Computed values

r²SCAN gives ordered LiIn0.5Ga0.5Se0.5Te1.5 (P1) (at 6 GPa) a wavenumber of the lowest-lying optical phonon at the Brillouin zone centre (negative if imaginary) of 46.99 cm-1.